First-principles data

Crystal, Space group, Case, Theory, Remark, Result
NaAgBaFeV2O8, "P3m1, no. 156", -1% equibiaxial strain in (0001), DFT (PBEsol), -, strain energy Es 1.835 meV atom⁻¹; average of the two in-plane principal stresses (tension taken as positive) -2.112 GPa
K4NiPdS4, "C2/m, no. 12", -3.6% equibiaxial strain in (001), r2SCAN meta-GGA, -, strain energy Es 13.17 meV atom⁻¹; average of the two in-plane principal stresses (tension taken as positive) -2.556 GPa
Te (tellurium), "P3121, no. 152", [11-20]–[1-100] shear strain: +5.4%, WC, -, strain energy Es 6.181 meV atom⁻¹; shear stress 1.141 GPa
TaPt2Ni, "I4/mmm, no. 139", uniaxial strain ε = +1% along [001], EAM (force field), doubtful: it relaxed to a cell whose proportions differ from the given one's by over 8%, strain energy Es 0.371 meV atom⁻¹; tension-positive uniaxial stress 0.831 GPa
Cs2CrClBr5, "I4mm, no. 107", "under biaxial strain of +2.4% in the (001) plane, other dimensions fixed", PET-OMat-S (machine-learned potential), -, strain energy Es 1.982 meV atom⁻¹; average of the two in-plane principal stresses (tension taken as positive) 0.344 GPa
MoGa2, "P6222, no. 180", +1.5% equibiaxial strain in (0001), PET-OMat-S (machine-learned potential), -, strain energy Es 6.753 meV atom⁻¹; average of the two in-plane principal stresses (tension taken as positive) 3.916 GPa
Pb3Mg2Se5, "R-3m, no. 166", +2% equibiaxial strain in (11-20), DFT (PBEsol), -, strain energy Es 5.888 meV atom⁻¹; average of the two in-plane principal stresses (tension taken as positive) 1.870 GPa
AgCuBi, "I4/mmm, no. 139", uniaxial strain ε = -2.4% along [100], PET-MAD-S 1.6 (machine-learned potential), -, strain energy Es 2.039 meV atom⁻¹; tension-positive uniaxial stress -1.331 GPa
CrCo3, "I4/mmm, no. 139", "under biaxial strain of +1% in the (001) plane, other dimensions fixed", SevenNet-0 (machine-learned potential), -, strain energy Es 2.299 meV atom⁻¹; average of the two in-plane principal stresses (tension taken as positive) 3.358 GPa
L10 CoPt, -, [100]–[001] shear strain: +1.12%, SevenNet-0 (machine-learned potential), -, strain energy Es 0.507 meV atom⁻¹; shear stress 1.070 GPa
Cu4Cd2SnSiS2Se6, "Cm, no. 8", +3% axial strain along [001] at fixed cross-section, r2SCAN meta-GGA, -, strain energy Es 6.151 meV atom⁻¹; tension-positive uniaxial stress 2.958 GPa
AuSbO2, "R-3m, no. 166", -2% equibiaxial strain in (0001), AM05, -, strain energy Es 3.840 meV atom⁻¹; average of the two in-plane principal stresses (tension taken as positive) -1.724 GPa
WO3, P-421m, "-2.4% uniaxial strain along [001], other dimensions held", r2SCAN meta-GGA, -, strain energy Es 6.475 meV atom⁻¹; tension-positive uniaxial stress -5.933 GPa
α-titanium, "P63/mmc, no. 194", +0.5% equibiaxial strain in (11-20), GFN1-xTB (tight binding), -, strain energy Es 1.224 meV atom⁻¹; average of the two in-plane principal stresses (tension taken as positive) 1.163 GPa
CuAu-ordered copper indium disulfide, -, -0.8% equibiaxial strain in (001), DFT-LDA, -, strain energy Es 0.679 meV atom⁻¹; average of the two in-plane principal stresses (tension taken as positive) -0.686 GPa
Zr2NiS4, "Cm, no. 8", uniaxial strain ε = -4.5% along [010], r2SCAN meta-GGA, -, strain energy Es 20.39 meV atom⁻¹; tension-positive uniaxial stress -7.527 GPa